tetragonal Mg2CuAu9 [P4/mmm] / r²SCAN / position of the reflectivity dip: 510 nm / minimum reflectance of the dip: 46 %
tetragonal ScPd4Ag3 [I4/mmm] / r²SCAN / position of the reflectivity dip: 430 nm / minimum reflectance of the dip: 56 %
Ac2HgO2 [I4/mmm] / r2SCAN+rVV10 / position of the reflectivity dip: 600 nm / minimum reflectance of the dip: 10 %
RuSn4 [I4/mmm] / r²SCAN / position of the reflectivity dip: 680 nm / minimum reflectance of the dip: 45 %
Ca2MgNiGa6 [P-3m1] / r²SCAN / position of the reflectivity dip: 600 nm / minimum reflectance of the dip: 51 %
cubic LaScMg4 [F-43m] / r²SCAN / position of the reflectivity dip: 670 nm / minimum reflectance of the dip: 57 %
rhombohedral CaSc2Zn9 [R-3m] / r²SCAN / position of the reflectivity dip: 550 nm / minimum reflectance of the dip: 43 %
rhombohedral Y8C3NS4 [R-3m] / r²SCAN / position of the reflectivity dip: 390 nm / minimum reflectance of the dip: 22 %
cubic MgTaRuRh [F-43m] / r²SCAN / position of the reflectivity dip: 550 nm / minimum reflectance of the dip: 46 %
rhombohedral Sc4Ni2RhCu [R-3m] / r²SCAN / position of the reflectivity dip: 410 nm / minimum reflectance of the dip: 32 %
monoclinic TiNi4Ga [C2/m] / r²SCAN / position of the reflectivity dip: 650 nm / minimum reflectance of the dip: 51 %
CaTi2Rh2 [I4/mmm] / r²SCAN / position of the reflectivity dip: 520 nm / minimum reflectance of the dip: 41 %
LaYRhPd [Amm2] / r²SCAN / position of the reflectivity dip: 410 nm / minimum reflectance of the dip: 44 %
cubic FeRuAlSi [F-43m] / r²SCAN / position of the reflectivity dip: 460 nm / minimum reflectance of the dip: 37 %
TiTa4Mo [C2/m] / r²SCAN / position of the reflectivity dip: 520 nm / minimum reflectance of the dip: 46 %
Pu2C3-type Y2C3 / r²SCAN / position of the reflectivity dip: 420 nm / minimum reflectance of the dip: 17 %
rhombohedral Ba2CuZn6Ga [R-3m] / r²SCAN / position of the reflectivity dip: 580 nm / minimum reflectance of the dip: 58 %
TiNbGa [P63/mmc] / r²SCAN / position of the reflectivity dip: 690 nm / minimum reflectance of the dip: 53 %
Nb2AuAl3 [P63/mmc] / r²SCAN / position of the reflectivity dip: 390 nm / minimum reflectance of the dip: 45 %
tetragonal CaZn2Ga2 [I4/mmm] / r²SCAN / position of the reflectivity dip: 670 nm / minimum reflectance of the dip: 44 %
tetragonal Ti3CrIr2 [P4/mmm] / r²SCAN / position of the reflectivity dip: 400 nm / minimum reflectance of the dip: 51 %
tetragonal Zr2CrCoIr2Al2 [P-4m2] / r²SCAN / position of the reflectivity dip: 600 nm / minimum reflectance of the dip: 45 %
tetragonal Ca3ScMg4 [P4/mmm] / r²SCAN / position of the reflectivity dip: 430 nm / minimum reflectance of the dip: 52 %
hexagonal Y10Si3Sb3 [P-62m] / r²SCAN / position of the reflectivity dip: 530 nm / minimum reflectance of the dip: 38 %
La2Ir4Ge3P [P-4m2] / r²SCAN / position of the reflectivity dip: 470 nm / minimum reflectance of the dip: 41 %
tetragonal SnBi [P4/nmm] / r2SCAN+rVV10 / position of the reflectivity dip: 540 nm / minimum reflectance of the dip: 62 %
rhombohedral Li8HgAl2 [R-3m] / r²SCAN / position of the reflectivity dip: 470 nm / minimum reflectance of the dip: 21 %
MgMoRh6 [P4/mmm] / r²SCAN / position of the reflectivity dip: 720 nm / minimum reflectance of the dip: 68 %
orthorhombic ScHf3Rh4 [Pmmm] / r²SCAN / position of the reflectivity dip: 490 nm / minimum reflectance of the dip: 31 %
cubic V7Ru [Im-3m] / r²SCAN / position of the reflectivity dip: 440 nm / minimum reflectance of the dip: 54 %
monoclinic La3AuAl3 [C2/m] / r²SCAN / position of the reflectivity dip: 740 nm / minimum reflectance of the dip: 54 %
trigonal CuTa2S4 [P3m1] / r2SCAN+rVV10 / position of the reflectivity dip: 480 nm / minimum reflectance of the dip: 31 %